Calculated properties

the lithium lanthanum silver oxide LiLa4AgO8 (No. 65) was studied in r²SCAN, where its electron effective mass equals 1.22 mₑ. selenium disulfide (No. 166) was studied in r²SCAN, where its electron effective mass equals 0.17 mₑ. Within r2SCAN+rVV10, cesium hexachloroantimonate (No. 148) is found to have an electron effective mass of 2.10 mₑ. Within r2SCAN+D4, Zn3Te2I2 (Pmc21) is found to have an electron effective mass of 0.21 mₑ.